We ran PBEsol on rescaled r2SCAN geometries on N at an interstitial site (N_{i}) in RuTi in Pm-3m (under 1 bar each of NH3 and H2, if no compound forms) (remark: not checked against measurements) and found that its log10 of the nitrogen solubility (atoms per host atom) at 100 °C is -5.6 and its log10 of the nitrogen solubility (atoms per host atom) at 400 °C is -2.4. We ran B3LYP-D4/C-PCM with no outer waters on aqueous-phase [Ge(H2PO4)(H2O)3]+ (seesaw, singlet, ligand bound by 1 phosphoryl O, protonated at phosphoryl O ×2; ligand, in any protonation state: phosphate) and found that its Ge–O(phosphoryl) bond length is 1.910 Å, its shortest germanium–water bond length is 2.081 Å and its largest Ge–Ow bond distance is 2.687 Å. We ran r2SCAN on r2SCAN+rVV10 geometries on reacted SiI4 (split into Si (on Si and Ti) and 4 × I (on Ti)) on clean (001)-oriented C54 TiSi2 surface (coverage 0.64 per nm²) (remark: the thin slab distorts; the surface is metastable, as it has a lower form; other products may be lower) and found that its work function of the adsorbate-covered surface is 4.98 eV. When S replacing O paired with Zr replacing Si (SO–ZrSi) in low quartz (SiO2) (net spin 0 μB at charge 0 and 1 μB at charge -1) is calculated with DD-r2SCAN (remark: such values missed their lab check), the reorganisation energy λ for q = 0, starting at the q = -1 equilibrium geometry is 1.32 eV, the Huang–Rhys factor for lattice relaxation after the charge-state change -1 → 0, evaluated in charge state 0 is 51, the 1D effective phonon energy ħΩ, charge 0, 0/-1 CCD is 20 meV, the reorganisation energy λ for q = -1, starting at the q = 0 equilibrium geometry is 1.23 eV, the Huang–Rhys factor for lattice relaxation after the charge-state change 0 → -1, evaluated in charge state -1 is 43 and the 1D effective phonon energy ħΩ, charge -1, 0/-1 CCD is 22 meV. When F replacing O paired with F replacing O (FO–FO) in α-Al2O3 in R-3c (charge +1, spin 1/2, about C2 symmetry, nucleus: O with 4 Al at 1.80 to 1.99 Å, 1.8 Å from the atom with the most spin, mean of 2 alike, the lower in isotropic coupling's size of 2 such) is calculated with HSE06 (remark: this charge is never the stable one), the isotropic ¹⁷O HFCC is -9.09 MHz, the anisotropic part b of the ¹⁷O hyperfine interaction (A∥ = a_iso + 2b) is -0.92 MHz, the ¹⁷O CQ is 2.19 MHz, the η_EFG is 0.58, the spin-up minus spin-down electron count in the atom's Voronoi cell is 0.005 electrons and the integrated s spin density inside the atomic PAW sphere is 0.001 electrons. We ran LAK on r2SCAN geometries on an O atom (bonded to 1 In, 1 Ga and 2 Zn; 3.07 Å from the defect) at an O vacancy with one H 2.2 Å away (charge -1; as H on metal; the missing O was bonded to 2 In and 1 Ga; the metals nearest to the vacant site are In at 1.4 Å, In at 1.9 Å, Ga at 2.9 Å, Zn at 3.0 Å and Ga at 3.1 Å) in InGaZnO4 (amorphous, low density, 5.53 g/cm³) (remark: such values missed their lab check; a learned potential made the glass; it may ionize in a larger cell; metals trap two of the electrons, and in HSE06 such forms are almost never as stable as charge +1) and found that its ¹⁷O quadrupole coupling constant (C_Q) is -2.68 MHz. We ran r2SCAN-D4/SMD//B3LYP-D4 on the Si–H bond of Si(GeH3)3–H, a SiGe cluster model, cleaved by HF2⁻ with NH4⁺ in water (3 further explicit waters, etchant at 1 mol/L, its parts already together, associative path) (remark: this method missed its lab check) and found that its reactant-complex free energy at 25 °C, referenced to the free reactants is 25.2 kJ mol⁻¹, its ΔG(INT) vs. separated reactants (adduct, 25 °C) is 64.1 kJ mol⁻¹, its free energy of the second transition state (Si–H bond breaking and hydrogen transfer) with respect to the isolated reactants at 25 °C is 79.3 kJ mol⁻¹ and its G_rel of the product complex (25 °C, reference: infinitely separated reactants) is -25.1 kJ mol⁻¹. When boundary diffusion of Si along the Σ5 (001) TGB in face-centered cubic Ir is calculated with r2SCAN (remark: this method missed its lab check), the Em of the substitutional Si–Ir vacancy pair along [310] is 1.22 eV and the Em of the substitutional Si–Ir vacancy pair along [-130] is 1.22 eV. We ran r2SCAN on GaSb in F-43m (in shear on (001) along [100], other stresses relaxed) and found that its shear force per unit deformed area at 1.4% shear strain is 0.61 GPa, its shear force per unit deformed area at 3.5% shear strain is 1.52 GPa, its shear force per unit deformed area at 7% shear strain is 3.00 GPa, its shear force per unit deformed area at 10.5% shear strain is 4.37 GPa, its shear force per unit deformed area at 14% shear strain is 5.66 GPa and its shear force per unit deformed area at 17.5% shear strain is 6.66 GPa. When the reaction Ru(C6H6)(chd)* → Ru(chd)* + C6H6* on Al-terminated RuAl(100) precovered with 6.2 CH3 per nm² (1.61 nm² cell, chd: 1,3-cyclohexadiene) is calculated with rev-vdW-DF2, the Ru-C separation at the saddle point for the dissociating bond is 2.84 Å, the magnitude of the imaginary vibrational wavenumber at the saddle point, slab kept rigid is 29 cm-1, the net Bader charge of the adsorbate at the transition state is -1.00 e and the zero-point energy contribution to the forward activation barrier is -0.04 eV. We ran r2SCAN+rVV10 on Si/Ce co-substituted Hf0.5Zr0.5O2 (monoclinic, P21/c) with cation fractions of 3.12% and 3.12%, respectively (stress-free, one quasi-random Hf15Zr15SiCeO64 cell) and found that its average dynamical charge of Si, Born (transverse) is 3.89 e, its average dynamical charge of Hf, Born (transverse) is 5.18 e, its average dynamical charge of Zr, Born (transverse) is 5.25 e, its average dynamical charge of Ce, Born (transverse) is 5.43 e and its average dynamical charge of O, Born (transverse) is -2.59 e. When an In atom (neighbours O at 2.01, 2.04, 2.05, 2.23 and 2.43 Å; nearest metal Ga at 3.28 Å; 2.23 Å from the defect) at an O vacancy (charge +2; the missing O was bonded to 3 In and 1 Ga; nearest metals In at 1.9 Å, In at 2.2 Å, Ga at 2.4 Å, In at 2.6 Å and In at 3.3 Å) in non-crystalline In-Ga oxide of metal composition In:Ga = 3:1 is calculated with r2SCAN ΔSCF (remark: not checked against measurements; a learned potential made the glass; without the cell's charged background, about 0.2 eV higher per unit of positive charge), the In 3d core-level binding energy shift relative to the In average in the defect-free film is 0.52 eV. We ran r2SCAN on a Zn atom (bonded to 4 O at 1.97 to 2.03 Å) in a-InGaZnO (In:Ga:Zn = 2:1:1) (defect-free, quenched sample 8) (remark: such values missed their lab check; a learned potential made the glass) and found that its electric quadrupole interaction constant C_Q(⁶⁷Zn) is 22.6 MHz and its quadrupolar asymmetry is 0.12. When amorphous Ge2As3Se5 with one added Ru atom (charge -1, Fermi level at mid-gap, mean over cells' lowest sites) is calculated with r2SCAN+rVV10 on r2SCAN geometries (remark: not checked against measurements; a learned potential made the glass; the guest binds to a flaw of the glass in some cells; the glass settled further in some cells), the dissolution energy relative to bulk Ru is 0.24 eV and the solution energy relative to a free Ru atom is -6.43 eV. When the reaction Zr(OH)4* → Zr vacancy + Zr(OH)4(g) at a top Zr atom (originally bonded to 6 F; already out on the surface, 6.4 Å from its lattice site) on fluorinated monoclinic ZrO2(-111), with 18.0 F per nm² (in a rebuilt form of the surface, 1.33 nm² cell) is calculated with HSE06-D3(BJ)//r2SCAN+rVV10 (remark: not checked against measurements; a state may be metastable; the surface has many rebuilt forms, and lower ones may exist; the surface is metastable, as it has a lower form), the energy cost of releasing the etch product from the surface into the gas phase is 3.81 eV. We ran rev-vdW-DF2 on AlF2* dissociation to AlF* + F* at the (100) surface of rhodium (remark: this method puts whole depositions too far uphill) and found that its ΔEr (each adsorbed species calculated separately) is 0.49 eV.